We ran GFN1-xTB (tight binding) on Ti6ZrN7 in C2/m, #12 ((001) biaxial strain, ε∥ = +1.6%, ε⊥ = 0) and found that its strain energy per atom is 9.158 meV per atom and its average in-plane normal stress (+ tensile, − compressive) is 7.990 GPa.
We ran MACE-MPA-0 (machine-learned potential) on Ni4Co2FeMn in Pmm2, #25 (under biaxial strain of +0.75% in the (001) plane) and found that its strain energy per atom is 0.821 meV per atom and its average in-plane normal stress (+ tensile, − compressive) is 1.529 GPa.